DFT results

When Nb<sub>2</sub>AlC(0001) (P6<sub>3</sub>/mmc) on InGaAs<sub>2</sub>(100) (P-4m2) [zincblende (110)] is calculated with r²SCAN+rVV10 (remark: this method failed a lab check: work of separation), the W<sub>sep</sub> is 2.90 J m⁻².

We ran r²SCAN+rVV10 on R-3m BaTiF6(10-10) on R-3c Ga2O3(01-12), fit 2 and found that its W<sub>sep</sub> is 1.03 J m⁻², its shortest interatomic distance across the interface is 1.82 Å and its interfacial dipole is -0.0901 eV.